Calculated properties

With r²SCAN+rVV10, we obtain for cubic Na2AlIO6 (space group Fm-3m, #225) a magnetic moment per atom of 0.00 μB per atom.
With r2SCAN meta-GGA, we obtain for elpasolite K2LiAlH6 a magnetic moment per atom of 0.00 μB per atom.
With rev-vdW-DF2, we obtain for Cs2BaTiSe5 (space group P21) a magnetic moment per atom of 0.00 μB per atom.
With r²SCAN+rVV10, we obtain for tetragonal Sn2GeAs4 (space group P-42m, #111) a magnetic moment per atom of 0.00 μB per atom.